DFT results

r2SCAN molecular dynamics predicts that one impact of a neutral 25 eV Ar atom on α-cristobalite SiO<sub>2</sub>(101) with Si–H at a density of 4.9 nm⁻² (at normal incidence onto a 0 K slab, aimed 0.1 Å from the highest Si, flight line 0.68 Å from H (1.3 Å above the top) and 0.10 Å from Si (at the top), depth below the top host atom, heights above it negative) (remark: one trajectory, not a mean) has a depth of the impinging particle after 1.2 fs of simulation time of -4.16 angstrom, a depth of the impinging particle after 7.1 fs of simulation time of -3.51 angstrom, a depth of the impinging particle after 13 fs of simulation time of -2.87 angstrom, a depth of the impinging particle after 19.7 fs of simulation time of -2.18 angstrom, a depth of the impinging particle after 26.2 fs of simulation time of -1.57 angstrom and a depth of the impinging particle after 31.6 fs of simulation time of -1.20 angstrom. r2SCAN molecular dynamics predicts that one impact of a neutral 50 eV Xe atom on fluorinated monoclinic HfO2(-111), with 18.3 F per nm² (incident along the normal, aimed at a point 0.1 Å from the highest Hf atom, on a line that passes 0.54 Å from F 1.8 Å above the top and 0.10 Å from Hf at the top, slab at 0 K, depths below the host's highest atom, negative above it) (remark: one trajectory, not a mean) has a depth of the impinging particle after 55.2 fs of simulation time of -1.57 angstrom, a depth of the impinging particle after 63.6 fs of simulation time of -1.44 angstrom, a depth of the impinging particle after 147.6 fs of simulation time of -2.15 angstrom, a depth of the impinging particle after 189.5 fs of simulation time of -2.72 angstrom, a depth of the impinging particle after 229.2 fs of simulation time of -3.32 angstrom and a depth of the impinging particle after 305.4 fs of simulation time of -4.50 angstrom. r2SCAN molecular dynamics gives one impact of a neutral 25 eV Xe atom on H-terminated Si(100)-(2×1) (one H per dimer atom) (normal incidence, impact parameter 1.92 Å to Si (1.2 Å below the top) and 0.14 Å to another Si (2.5 Å below the top), slab at 0 K, depths below the host's highest atom, negative above it) (remark: one trajectory, not a mean) a depth of the impinging particle after 63.9 fs of simulation time of 0.22 angstrom, a depth of the impinging particle after 68.3 fs of simulation time of 0.42 angstrom, a depth of the impinging particle after 162.4 fs of simulation time of 2.97 angstrom, a depth of the impinging particle after 279 fs of simulation time of 3.69 angstrom, a depth of the impinging particle after 404.4 fs of simulation time of 3.03 angstrom and a depth of the impinging particle after 571.6 fs of simulation time of 2.24 angstrom.